Hf2AgZn (P4mm) by r²SCAN -> E_form -0.14 eV/atom
Ag1 Rh4 Sn3 Sr2 (P-4m2) by r²SCAN -> E_form -0.55 eV/atom
Al1 Co1 La4 (P2_1/m) by r²SCAN -> E_form -0.12 eV/atom
Fe5 Ga3 (Cmmm) by r²SCAN -> E_form -0.09 eV/atom